PtCuNi (F-43m, no. 216) by r2SCAN+rVV10 => total magnetic moment per atom 0.32 μ_B/atom
ordered Cd0.75Zn0.25Se0.25Te0.75 (R3m, no. 160) by PET-MAD-S 1.6 (machine-learned potential) => ΔEf -0.62 eV/atom
NbWMoSi6 (Fmm2, no. 42) by LDA => near-Fermi-level density of states (DOS, window half-width ≈ 0.2 eV) 0.285 states/eV per atom
SiGe5N8 (R-3m) by GGA-PBEsol => cell volume per atom 9.7 Å^3/atom